Relaxed structures from a DFT study of CH4 adsorbed on bare zinc-blende ZnS(110)

They can include metastable forms and reference structures, such as a clean host or a free molecule. Learned potentials proposed many of the starting structures, and made any amorphous part.

A slab (CH4S30Zn30), relaxed in r2SCAN+rVV10 with the first 24 atoms held:
65
Lattice="11.3905 0 0 0 10.7391 0 0 0 25" pbc="T T F"
S 1.899 3.935 5
S 5.695 3.935 5.001
S 9.492 3.935 5
S 1.899 9.304 5
S 5.695 9.304 5.001
S 9.492 9.304 5
Zn 0 5.002 5.55
Zn 3.797 5.002 5.551
Zn 7.594 5.002 5.551
Zn 0 10.371 5.551
Zn 3.797 10.371 5.551
Zn 7.594 10.371 5.551
S 0 1.351 7.039
S 3.797 1.351 7.039
S 7.594 1.351 7.039
Zn 1.899 2.704 6.959
Zn 5.695 2.704 6.959
Zn 9.492 2.704 6.959
S 0 6.721 7.039
S 3.797 6.72 7.039
S 7.594 6.72 7.039
Zn 1.899 8.074 6.959
Zn 5.695 8.073 6.959
Zn 9.492 8.074 6.959
Zn 0.001 0 8.933
Zn 3.797 0 8.938
Zn 7.593 0 8.933
S 1.898 4.001 8.933
S 5.695 4.001 8.932
S 9.492 4.001 8.933
Zn 0 5.365 8.929
Zn 3.797 5.365 8.93
Zn 7.594 5.365 8.93
S 1.899 9.376 8.93
S 5.695 9.375 8.93
S 9.492 9.376 8.93
S 3.797 1.346 10.834
S 0.002 1.351 10.83
S 7.593 1.351 10.829
S 0 6.724 10.816
S 3.797 6.722 10.818
S 7.593 6.724 10.817
Zn 1.904 2.702 10.908
Zn 5.691 2.702 10.904
Zn 9.493 2.701 10.906
Zn 1.902 8.077 10.9
Zn 5.692 8.078 10.902
Zn 9.492 8.075 10.9
Zn 3.797 5.008 12.306
Zn 7.6 5.009 12.303
Zn 11.387 5.01 12.303
Zn 0 10.364 12.309
Zn 7.592 10.366 12.311
Zn 3.795 10.409 12.385
S 1.896 3.947 12.86
S 5.699 3.947 12.857
S 9.493 3.939 12.862
S 1.895 9.293 12.859
S 5.698 9.295 12.861
S 9.491 9.301 12.861
H 4.395 1.471 14.08
H 2.665 1.292 14.507
C 3.687 1.207 14.871
H 3.879 0.201 15.239
H 3.832 1.924 15.678

A slab (CH4S30Zn30), relaxed in r2SCAN+rVV10 with the first 24 atoms held:
65
Lattice="11.3905 0 0 0 10.7391 0 0 0 25" pbc="T T F"
S 1.899 3.935 5
S 5.695 3.935 5.001
S 9.492 3.935 5
S 1.899 9.304 5
S 5.695 9.304 5.001
S 9.492 9.304 5
Zn 0 5.002 5.55
Zn 3.797 5.002 5.551
Zn 7.594 5.002 5.551
Zn 0 10.371 5.551
Zn 3.797 10.371 5.551
Zn 7.594 10.371 5.551
S 0 1.351 7.039
S 3.797 1.351 7.039
S 7.594 1.351 7.039
Zn 1.899 2.704 6.959
Zn 5.695 2.704 6.959
Zn 9.492 2.704 6.959
S 0 6.721 7.039
S 3.797 6.72 7.039
S 7.594 6.72 7.039
Zn 1.899 8.074 6.959
Zn 5.695 8.073 6.959
Zn 9.492 8.074 6.959
Zn 0.002 0 8.933
Zn 3.798 0.001 8.939
Zn 7.593 0 8.933
S 1.899 4.001 8.933
S 5.696 4.001 8.933
S 9.493 4 8.933
Zn 0 5.365 8.929
Zn 3.797 5.365 8.929
Zn 7.595 5.364 8.929
S 1.899 9.376 8.93
S 5.695 9.376 8.93
S 9.493 9.377 8.93
S 3.798 1.346 10.836
S 0.003 1.35 10.831
S 7.593 1.35 10.83
S 0.001 6.725 10.816
S 3.798 6.722 10.818
S 7.595 6.725 10.816
Zn 1.904 2.702 10.907
Zn 5.692 2.703 10.906
Zn 9.493 2.701 10.907
Zn 1.902 8.077 10.9
Zn 5.693 8.078 10.9
Zn 9.493 8.075 10.899
Zn 3.798 5.008 12.306
Zn 7.601 5.011 12.302
Zn 11.387 5.011 12.302
Zn 0.002 10.363 12.309
Zn 7.593 10.364 12.31
Zn 3.797 10.408 12.385
S 1.896 3.948 12.859
S 5.701 3.949 12.857
S 9.494 3.94 12.861
S 1.896 9.292 12.859
S 5.699 9.293 12.86
S 9.493 9.3 12.861
H 4.61 1.415 14.182
H 2.824 1.33 14.325
C 3.772 1.22 14.853
H 3.854 0.225 15.286
H 3.805 1.968 15.643

A slab (CH4S30Zn30), relaxed in r2SCAN+rVV10 with the first 24 atoms held:
65
Lattice="11.3905 0 0 0 10.7391 0 0 0 25" pbc="T T F"
S 1.899 3.935 5
S 5.695 3.935 5.001
S 9.492 3.935 5
S 1.899 9.304 5
S 5.695 9.304 5.001
S 9.492 9.304 5
Zn 0 5.002 5.55
Zn 3.797 5.002 5.551
Zn 7.594 5.002 5.551
Zn 0 10.371 5.551
Zn 3.797 10.371 5.551
Zn 7.594 10.371 5.551
S 0 1.351 7.039
S 3.797 1.351 7.039
S 7.594 1.351 7.039
Zn 1.899 2.704 6.959
Zn 5.695 2.704 6.959
Zn 9.492 2.704 6.959
S 0 6.721 7.039
S 3.797 6.72 7.039
S 7.594 6.72 7.039
Zn 1.899 8.074 6.959
Zn 5.695 8.073 6.959
Zn 9.492 8.074 6.959
S 1.898 4.005 8.931
S 5.695 4.005 8.93
S 9.492 4.005 8.93
Zn 0 5.369 8.932
Zn 3.798 5.368 8.933
Zn 7.594 5.367 8.936
S 1.898 9.371 8.933
S 5.695 9.371 8.933
S 9.492 9.372 8.932
Zn 0 10.735 8.93
Zn 3.797 10.735 8.93
Zn 7.593 10.735 8.93
S -0.001 1.353 10.82
S 3.797 1.354 10.819
S 7.593 1.353 10.82
S 3.799 6.72 10.829
S 7.593 6.714 10.83
S 11.389 6.72 10.828
Zn 1.897 2.704 10.902
Zn 5.698 2.708 10.902
Zn 9.489 2.708 10.902
Zn 1.899 8.071 10.906
Zn 5.7 8.071 10.907
Zn 9.488 8.071 10.903
Zn 3.797 4.996 12.309
Zn 11.389 4.998 12.311
Zn 0.003 10.375 12.304
Zn 3.793 10.377 12.303
Zn 7.593 10.377 12.306
Zn 7.591 5.041 12.385
S 1.898 3.932 12.862
S 5.691 3.926 12.861
S 9.494 3.928 12.859
S 1.899 9.307 12.862
S 5.693 9.314 12.86
S 9.493 9.312 12.859
H 7.826 6.918 13.966
C 7.42 6.548 14.912
H 6.335 6.605 14.889
H 7.74 5.526 15.108
H 7.807 7.199 15.695

A slab (CH4S30Zn30), relaxed in r2SCAN+rVV10 with the first 24 atoms held:
65
Lattice="11.3905 0 0 0 10.7391 0 0 0 25" pbc="T T F"
S 1.899 3.935 5
S 5.695 3.935 5.001
S 9.492 3.935 5
S 1.899 9.304 5
S 5.695 9.304 5.001
S 9.492 9.304 5
Zn 0 5.002 5.55
Zn 3.797 5.002 5.551
Zn 7.594 5.002 5.551
Zn 0 10.371 5.551
Zn 3.797 10.371 5.551
Zn 7.594 10.371 5.551
S 0 1.351 7.039
S 3.797 1.351 7.039
S 7.594 1.351 7.039
Zn 1.899 2.704 6.959
Zn 5.695 2.704 6.959
Zn 9.492 2.704 6.959
S 0 6.721 7.039
S 3.797 6.72 7.039
S 7.594 6.72 7.039
Zn 1.899 8.074 6.959
Zn 5.695 8.073 6.959
Zn 9.492 8.074 6.959
S 1.899 4.005 8.931
S 5.695 4.005 8.93
S 9.493 4.004 8.93
Zn 0 5.369 8.932
Zn 3.798 5.368 8.932
Zn 7.594 5.366 8.935
S 1.899 9.371 8.932
S 5.696 9.372 8.932
S 9.492 9.371 8.933
Zn 0 10.735 8.93
Zn 3.797 10.736 8.931
Zn 7.594 10.736 8.93
S 0 1.354 10.819
S 3.798 1.354 10.82
S 7.594 1.353 10.82
S -0.001 6.721 10.828
S 3.798 6.721 10.827
S 7.594 6.714 10.829
Zn 1.899 2.705 10.902
Zn 5.699 2.709 10.902
Zn 9.489 2.708 10.903
Zn 1.899 8.072 10.905
Zn 5.7 8.071 10.903
Zn 9.488 8.071 10.906
Zn 3.797 4.999 12.311
Zn 11.389 4.998 12.311
Zn 0.004 10.378 12.304
Zn 3.795 10.375 12.304
Zn 7.595 10.376 12.306
Zn 7.596 5.043 12.387
S 1.898 3.934 12.862
S 5.692 3.93 12.859
S 9.496 3.926 12.861
S 1.899 9.307 12.862
S 5.695 9.311 12.859
S 9.496 9.313 12.86
H 7.614 6.926 13.908
C 7.767 6.552 14.925
H 7.374 5.543 15.047
H 8.831 6.566 15.147
H 7.233 7.227 15.591
